DFT results

HSE06 predicts that amorphous gallium zinc oxide (2:1 Ga:Zn) with one O replaced by Cl (mean of 3 sites, coordination of the replaced O: 2 Ga + 1 Zn) (remark: a learned potential made the glass; not checked against measurements) has a reaction energy of filling the O vacancy (negative if favourable) (from ½Cl2, charge 0 when empty and +1 when filled, Fermi level at the conduction band minimum) of -1.37 eV.

rev-vdW-DF2//r2SCAN+rVV10 predicts that the etch step (*Si)2(*SiF)SiF → the surface without it + SiF2(g) (SiF2 leaving, with its neighbour's F; doped with As; As in place of a subsurface Si, two bonds from the site) on F-Si(100) surface (2×1, 1 F on each dimer atom) (1.18 nm² supercell) (remark: not checked against measurements; a state is metallic, and so sensitive to the k-mesh; for the first to leave a perfect terrace; for very heavy doping, and the dopant's effect is uncertain by about 0.1 eV) has a reaction energy (to the adsorbed products, before desorption) of 3.16 eV.

HSE06 gives a Ga vacancy near the interface of Al2O3 on As-terminated In0.5Ga0.5As(001) (2.4 Å into the In0.5Ga0.5As from interface 1, the upper As-terminated (001) face of In0.5Ga0.5As against Al2O3, at a site bonded to 4 As) (remark: one site in one model; this method missed its lab check) an isotropic As-75 hyperfine coupling of the atom with the most spin (charge state 0) of 186.6 MHz.

DD-PBE0 on HSE06 geometries gives a Ta–Al defect pair (Ta_Hf–Al_Hf) in HfO4Zr (Pc, monoclinic) (polar orthorhombic phase, Hf and Zr in alternate (001) planes, charge +1, spin 1/2, about C1 symmetry, nucleus: Ta with 7 O at 1.92 to 2.28 Å, part of the defect, 4.18 Å from the atom with the most spin) (remark: transition-metal guests' couplings missed their lab check; the isotropic part lacks core polarization) an axial ¹⁸¹Ta hyperfine coupling b (A∥ = a + 2b) of 0.34 MHz.

r2SCAN on HSE06 geometries predicts that Ni substituting for Al in alpha-Al2O3 (charge 0, spin 1/2, about C1 symmetry, nucleus: O with 3 Al at 1.85 to 1.96 Å and 1 Ni at 1.98 Å, 1.98 Å from the atom with the most spin) (remark: in a test radical the isotropic part was over 25% off the all-electron value) has an isotropic ¹⁷O hyperfine coupling a of -37.8 MHz and an axial ¹⁷O hyperfine coupling b (A∥ = a + 2b) of -9.24 MHz.

r2SCAN molecular dynamics gives one impact of a neutral 25 eV Ar atom on freestanding monolayer h-BN (at normal incidence, trajectory 0.08 Å from an outermost N and 1.38 Å from an outermost B, 0 K substrate, depths referenced to the uppermost host atom, positive downward, negative above it) (remark: one trajectory, not a mean) a kinetic energy of the projectile (at 103 fs) of 2.63 eV.

B3LYP-D4/C-PCM gives the intermediate in the aqueous cleavage of the Si-N bond of Si(CH2SiH3)(OH)2-NHSiH3 (a cluster model of SiCN) by HF with HCl (3 further explicit waters, etchant at 1 mol/L, its parts already together, associative path; at this point: adduct) a Si-N distance (bond to the leaving group) of 2.087 Å, a Si-F distance (new bond) of 1.702 Å and an angle between the new bond and the bond to the leaving group of 175 degrees.

HSE06 gives an As-vacancy defect close to the HfO2-on-InAs(001) interface (InAs termination: In) (site 5.0 Å inside InAs from interface 1, where the upper (001) face of InAs, terminated by cations, meets HfO2, with 4 In nearest neighbours) (remark: one site in one model; one charge is only metastable; this method missed its lab check; includes rebonding) a mass-weighted displacement ΔQ between the charge states (+1/-1) of 18.4 amu^½ Å.

LDA + Kubo-Greenwood on PBEsol geometries gives Ti36Al54N10 (amorphous) (melt-quenched, static structure) (remark: the same calculation in r2SCAN missed its lab check on glasses; a learned potential made the glass) a residual resistivity of 177 μΩ cm.

RPBE on r2SCAN+rVV10 geometries gives a short-circuited TiN(111)/ZrO2(001)/TiN(111) capacitor with a polar Pca2_1 film and Ti-terminated electrodes (8 cation planes thick, rock-salt TiN strained to fit the film, abrupt single-domain model, polarization counted from cubic fluorite, with 1/2 O removed for each outermost cation at its top interface, polarized toward the top interface) (remark: the same calculation in HSE06 missed its lab check; a band edge is near the Fermi level in r2SCAN+rVV10, so carriers may spill into the film; electrons in the film probably pin an interface's barrier) an electron barrier (interface that the polarization points away from) of 0.75 eV, an electron barrier (interface that the polarization points toward) of 0.20 eV, a hole barrier (interface that the polarization points away from) of 3.21 eV and a hole barrier (interface that the polarization points toward) of 3.76 eV.

r2SCAN+rVV10 predicts that the reaction HfI2* + F* + SiI4(g) → HfI3* + SiFI3(g) at a top Hf atom (originally bonded to 6 F) on non-crystalline HfOF2 (surface unit cell of 1.39 nm²) (remark: not checked against measurements; a state may be metastable; one site of one small amorphous model) has a reaction energy of the ligand's uptake of 0.02 eV.

r2SCAN gives an excess chlorine atom in a-Ta50N32O18 (in one cell, at the most stable site, with nearby atoms Ta 2.45, Ta 2.47, Ta 2.60, O 2.68, O 2.70, O 2.79, O 2.80 Å away) (remark: a most stable site has a host atom moved to another place, and a lower one may have been missed; a learned potential made the glass) a vibrational frequency of Cl in the fixed host (lowest of three modes) of 227 cm⁻¹, a vibrational frequency of Cl in the fixed host (middle of three modes) of 304 cm⁻¹ and a vibrational frequency of Cl in the fixed host (highest of three modes) of 318 cm⁻¹.